formula; space group; case; functional; remark; γ_surf [J/m^2]
CuO2Br(11-20) slab; R-3m; 9.4 Å thick; r2SCAN; doubtful: it includes the strain energy of another functional's geometry; 0.6
AlPt2ScCa(100) slab; I-4m2; 6.2 Å thick; r²SCAN+SOC; -; 1.2
Sn4Pb2S3Se3(110) slab; P2/m; 7.2 Å thick; PET-OMat-S (machine-learned potential); -; 0.2
AgPS(100) slab; Pnma; 5.9 Å thick; r²SCAN+rVV10; doubtful: it includes the strain energy of another functional's geometry; 0.4